Calculated properties

1. CsBaLaCl6 [P-31c, No. 163]: r2SCAN+rVV10 shifted to the HSE06 gap long-wavelength index of refraction 1.59, high-frequency relative permittivity 2.52, 589 nm refractive index 1.61, long-wavelength Δn 0.027, birefringence (λ = 589 nm) 0.029, V-number 47
2. NbV5(PO4)6 [P1]: r2SCAN+U shifted to the HSE06 gap long-wavelength index of refraction 1.85, high-frequency relative permittivity 3.42, 589 nm refractive index 2.02, long-wavelength Δn 0.119, birefringence (λ = 589 nm) 0.296, direct absorption onset at α = 1 μm⁻¹ 2.07 eV
3. Na2CaZrO4 [P2/m, No. 10]: r2SCAN shifted to the HSE06 gap long-wavelength index of refraction 1.83, high-frequency relative permittivity 3.34, 589 nm refractive index 1.86, long-wavelength Δn 0.127, birefringence (λ = 589 nm) 0.138, V-number 38
4. CaAtF [P4/nmm, No. 129]: r2SCAN shifted to the HSE06 gap + spin-orbit coupling long-wavelength index of refraction 2.09, high-frequency relative permittivity 4.36, 589 nm refractive index 2.19, long-wavelength Δn 0.138, birefringence (λ = 589 nm) 0.176, V-number 15
5. Bi2Se2ICl [P3m1, No. 156]: r2SCAN+rVV10 shifted to the HSE06 gap long-wavelength index of refraction 2.97, high-frequency relative permittivity 8.80, 589 nm refractive index 3.43, long-wavelength Δn 0.220, birefringence (λ = 589 nm) 0.403, direct absorption onset at α = 1 μm⁻¹ 1.76 eV
6. CsRbNaAs [P-3m1, No. 164]: r2SCAN+rVV10 shifted to the HSE06 gap long-wavelength index of refraction 2.61, high-frequency relative permittivity 6.79, 589 nm refractive index 3.00, long-wavelength Δn 0.074, birefringence (λ = 589 nm) 0.061, direct absorption onset at α = 1 μm⁻¹ 1.12 eV
7. YOs3O9 [P21/m]: r2SCAN shifted to the HSE06 gap long-wavelength index of refraction 3.43, high-frequency relative permittivity 11.7, 589 nm refractive index 4.50, long-wavelength Δn 0.816, birefringence (λ = 589 nm) 2.044, direct absorption onset at α = 1 μm⁻¹ 1.54 eV
8. Ba2Sb2O2Se3 [C2/m]: r2SCAN+rVV10 shifted to the HSE06 gap long-wavelength index of refraction 3.07, high-frequency relative permittivity 9.44, 589 nm refractive index 4.24, long-wavelength Δn 1.227, birefringence (λ = 589 nm) 3.322, direct absorption onset at α = 1 μm⁻¹ 1.50 eV